Calculated properties

Within transition-state theory on optB88-vdW//r2SCAN+rVV10 (no better than guessing on published processes), the initial uptake of Hf(NO3)4 after the inhibitor acetylacetone (enol) (100 Pa; a layer with a one-molecule gap in each cell wherever it stays) on bare W(110) versus amorphous Si<sub>3</sub>N<sub>4</sub> with 4.3 NH<sub>2</sub> and 4.3 NH per nm² (precursor partial pressure 10 Pa) (remark: r2SCAN+rVV10 missed its lab check on sticking probabilities; first steps on ideal surfaces, not a film's selectivity; one patch of a glass that a learned potential made; the limits are for a further step that takes 1 s or no time; the slab has a lower form; this approach missed its lab check on selectivity; uptake on Si3N4 may be too high; uptake on W(110) may be too high) is found to have a lower estimate of log10 of the relative uptake rate, W(110) vs. Si<sub>3</sub>N<sub>4</sub>, at T = 250 °C of 0.0 and an upper bound on log10 of the uptake-rate ratio, W(110) to Si<sub>3</sub>N<sub>4</sub>, at 250 °C of 16.8.